Formula  Space group  System  Theory  Remark  Result
tetragonal MnCu2Ga  No. 123  neutral Cu antisite on the Ga site, 32-atom cell, μ_i = μ_i(pure element)  GGA-PBEsol  -  E_f 1.02 eV
trigonal MgV2O4  No. 156  Mn replacing vanadium (site 6 of 6), substituted fraction x = 1/12  LDA  -  mean density of states in a window of roughly ±0.4 eV centred on E_F 0.698 states/eV per atom; spin polarization ratio near the Fermi energy 65.82 %; total spin magnetic moment of the cell 24.01 Bohr magnetons; maximum local spin moment 3.735 Bohr magnetons
ε-Fe5Al8  -  Ti replacing Fe (12-fold site), substituted fraction x = 1/10  rMS-RPBEl  -  mean density of states in a window of roughly ±0.4 eV centred on E_F 0.482 states/eV per atom; spin polarization ratio near the Fermi energy -22.12 %; total spin magnetic moment of the cell 16.61 Bohr magnetons; maximum local spin moment 2.300 Bohr magnetons
monoclinic In2GaP2Sb (010)  No. 8  d_slab = 4.2 Å  SCAN+rVV10  -  IP 5.35 eV
M-yttrium tantalate  No. 15  Fe replacing Ta, substituted fraction x = 1/4  r²SCAN  -  substitution energy E_sub 7.88 eV
tetragonal Sr2CaCu2  No. 127  neutral Ar interstitial, 30-atom cell, μ_i = μ_i(pure element)  r2SCAN+SOC  doubtful: it includes the strain energy of another functional's geometry  E_f 2.61 eV
triclinic Sc15Mo3N16F2  No. 2  dopants on nearby sites  HSE06  -  mean density of states in a window of roughly ±0.4 eV centred on E_F 0.170 states/eV per atom
tetragonal HfPd2Au  No. 123  -  BLYP  -  mean density of states in a window of roughly ±0.2 eV centred on E_F 0.346 states/eV per atom; mean Fermi velocity ⟨v_F⟩ 5.959 10⁵ m/s
monoclinic Mo3Re2S10  No. 8  two-dimensional crystal, 1 layer thick  rev-vdW-DF2  -  theoretical bandgap 0.19 eV
monoclinic Cd2SeTe  No. 8  -  GGA-PBEsol  -  cell volume per atom 31.1 A^3/atom
tetragonal V7Ir  No. 139  Mo replacing vanadium (site 2 of 3), substituted fraction x = 1/28  HSE06  doubtful: it includes the strain energy of another functional's geometry  substitution energy E_sub -0.13 eV
monoclinic Sc3Au2Al2Zn2  No. 8  -  r²SCAN  -  mean density of states in a window of roughly ±0.4 eV centred on E_F 0.537 states/eV per atom
cubic ZrAuIn (110)  No. 216  d_slab = 20.4 Å  BLYP  -  work function 3.75 eV
monoclinic Ba2Mg6In  No. 12  -  HSE06  -  theoretical bandgap 0.00 eV
hexagonal SrIrZn2 (10-10)  No. 194  d_slab = 11.2 Å  r²SCAN  -  work function 3.29 eV
monoclinic Cu11Ga3  No. 6  In replacing Ga (site 1 of 2), substituted fraction x = 1/6  HSE06  -  mean density of states in a window of roughly ±0.4 eV centred on E_F 0.240 states/eV per atom
monoclinic Sc2InAl5N8  No. 6  neutral vacant N site (site 4 of 8), 32-atom cell, μ_i = μ_i(pure element)  GGA-PBEsol  -  E_f 4.63 eV
tetragonal beryllium hydride (BeH2)  No. 122  neutral vacant H site, cell size N_atoms = 48  Hartree-Fock  -  theoretical largest gap near E_F 9.346 eV; theoretical HOMO-LUMO energy gap ΔE_HL 9.346 eV
rhombohedral KHfTe2  No. 160  -  r²SCAN  -  lattice parameter along the a axis 4.134 Å; unit cell dimension c 25.26 Å; theoretical density 6.300 g/cm3; average nearest-neighbor distance 3.054 Å; average nearest-neighbor distance around K (CN = 6) 3.469 Å
Pd5CuBi  P4/mmm  -  GGA-PBEsol  -  theoretical bandgap 0.00 eV
cubic YRuIn3  No. 221  neutral vacant Y site, cell size N_atoms = 30  GGA-PBEsol  -  mean density of states in a window of roughly ±0.4 eV centred on E_F 0.507 states/eV per atom
MnAu8Cu2  -  (110)-oriented slab, around 8 Å in thickness, indices relative to the ordered structure's axes, outermost Au exchanged for Ag  WC  -  work function 4.46 eV
orthorhombic VPd5  No. 65  -  SevenNet-0 (machine-learned potential)  -  cell volume per atom 15.0 A^3/atom
rhombohedral Ti4VC2N3  No. 160  As replacing N (site 3 of 3), substituted fraction x = 1/12  SOGGA11  -  mean density of states in a window of roughly ±0.4 eV centred on E_F 0.387 states/eV per atom
monoclinic V6C5 (110)  No. 12  d_slab = 12.5 Å  vdW-DF2  -  mean density of states in a window of roughly ±0.2 eV centred on E_F 0.625 states/eV per atom
rhombohedral Hf2ZrNbN4 (11-20)  No. 166  d_slab = 7.9 Å  r²SCAN  -  work function 3.45 eV
orthorhombic WNi2 (110)  No. 71  d_slab = 8.5 Å  WC  doubtful: it includes the strain energy of another functional's geometry  specific surface energy 2.88 J m-2
La3InGe  Fmmm  Zn substituting for In, 1 in 6  LDA  -  mean density of states in a window of roughly ±0.4 eV centred on E_F 0.899 states/eV per atom
tetragonal ZrTi3Nb2Sb2  No. 107  -  WC  doubtful: it includes the strain energy of another functional's geometry  E_f -0.37 eV/atom
rhombohedral Cd5Zn2Se3Te4  No. 160  Sb replacing Se (site 2 of 3), substituted fraction x = 1/9  HSE06  doubtful  total spin magnetic moment of the cell 0.000 Bohr magnetons; maximum local spin moment 0.044 Bohr magnetons
FeZn  P4/mmm  (110) surface, 8.9 Å film  r2SCAN+rVV10  doubtful: it includes the strain energy of another functional's geometry  specific surface energy 2.11 J m-2
CdSnO3  P21/m  (010) surface, 9.8 Å film  r²SCAN  -  EA 4.95 eV